Simulation summary

Task: estimate the PET-MAD-S 1.6 (machine-learned potential) result for rhombohedral Pt4Bi7Sb (space group R3).
Answer: lowest zone-center optical phonon frequency (negative if imaginary) 42.76 cm-1

Task: estimate the SevenNet-l3i5 (machine-learned potential) result for tetragonal CoNiAl (space group I4mm) (remark: doubtful: it relaxed to a cell whose proportions differ from the given one's by over 8%).
Answer: lowest zone-center optical phonon frequency (negative if imaginary) 186.9 cm-1

Q: What does SevenNet-0 (machine-learned potential) give for an atomically thin sheet of ordered MoS0.5Se1.5 (uniaxially strained by +4% along a shortest lattice vector, transverse dimensions unchanged)?
A: The lowest zone-center optical phonon frequency (negative if imaginary) is 78.73 cm-1.

Task: estimate the PBE+D3(BJ) result for HfZrF8 (space group C222).
Answer: lowest zone-center optical phonon frequency (negative if imaginary) 100.9 cm-1, direction-averaged optical dielectric constant 2.648 and n_∞ (orientational average) 1.627